Crystal; Symmetry; Case; Method; Work function [eV]
tetragonal As2BaNi2(101); I4/mmm, no. 139; without spin polarization; r2SCAN+rVV10; 4.20
antiperovskite InLa3N(110); Pm-3m, no. 221; -; DFT-PBE; 2.23
tetragonal Fe2Si2Tb(103); I4/mmm, no. 139; -; DFT-r2SCAN; 3.90
rhombohedral CuSe(01-18); R-3m, no. 166; -; DFT-r2SCAN; 5.12